{"compound": "cubic Rh", "space_group": "Fm-3m", "system": "cleavage through a sheet of interstitial F in the (111) plane, 4.0 F per nm² or 1 per 4 primitive cells of the plane, neutral cell, cut between atomic planes 2.19 Å apart", "method": "r2SCAN", "remark": "not checked against measurements; r2SCAN probably overstates the clean faces' magnetism", "rigid ΔW_sep per F atom (doped minus pure crystal) [eV]": -3.85, "theoretical cohesive strength for rigid-block separation [GPa]": 17.7, "change in peak cohesive stress (σ_max − σ_max,pure)/σ_max,pure [%]": -48.8}